Simulation summary

With WC, we obtain for tetragonal B2AsP (P-4m2) a mixing energy relative to BP and BAs in the F-43m structure of 14.03 meV atom⁻¹.